First-principles data

Task: estimate the r²SCAN result for gadolinium on the aluminum site (Gd<sub>Al</sub>) in zinc-blende AlAs (F-43m) (remark: this charge state isn't settled).
Answer: shortest Gd–As separation, defect charge +1 2.73 angstrom and Δr(Gd) from the lattice site, q = +1 0.59 angstrom

Task: estimate the DD-RSH-CAM result for Gd on Al's site in CuAu-ordered GaAlAs2 (P-4m2) (an ordered alloy).
Answer: shortest Gd–As separation, defect charge 0 2.73 angstrom and Δr(Gd) from the lattice site, q = 0 0.04 angstrom